Computed values

Formula & Symmetry & System & Method & Lowest q = 0 optical phonon frequency ν_opt (minus sign if imaginary) [1/cm] \\
\hline
rhombohedral Sn₄S₇Se & #160 & - & PET-MAD-S 1.6 (machine-learned potential) & 61.72 \\
orthorhombic CaPtCdSn & #38 & - & MACE-MPA-0 (machine-learned potential) & 56.31 \\
InGaP2 & P3m1 & -0.8% biaxial strain in the (0001) plane & MACE-MPA-0 (machine-learned potential) & 68.24 \\
trigonal AuGaS₂ & #156 & - & PBE+D3(BJ) & 17.80 \\
tetragonal KMgP & #129 & - & r2SCAN meta-GGA & 108.5 \\
tetragonal NaPb & #123 & - & optB88-vdW & 111.2 \\
rhombohedral In₂SeS & #160 & - & DFT-LDA & 42.93 \\
orthorhombic GeSb₂S₂Te₂ & #44 & - & PET-OMat-S (machine-learned potential) & -115.3 \\
HfSSe & - & sheet, cell parameters taken from MoSSe & DFT (PBEsol) & -51.49 \\
orthorhombic Ir₃NiSi₈ & #47 & - & MACE-MPA-0 (machine-learned potential) & 61.18 \\
rhombohedral TaNbCSi & #160 & - & PET-OMAD-S (machine-learned potential) & 129.7 \\
Si3C & P-4m2 & +3.6% biaxial strain in the (001) plane, other dimensions held & r2SCAN meta-GGA & 212.7 \\